DFT results

formula & symmetry & system & theory & remark & ¹⁷⁷Hf principal hyperfine coupling constant (smallest in magnitude) [MHz] & ¹⁷⁷Hf HFC principal value A$_{ii}$ (second largest in magnitude) [MHz] & largest-magnitude principal value of the ¹⁷⁷Hf hyperfine tensor [MHz] \\
\hline
monoclinic HfO2 & P21/c & Cr on Hf's site, charge +1, spin 1/2, about C1 symmetry, nucleus: Hf with 7 O at 2.05 to 2.28 Å, 3.32 Å from the atom with the most spin & HSE06 hybrid DFT & hardly checked against measurements for such a metal; the isotropic part lacks core polarization & 11.9 & 12.2 & 14.6 \\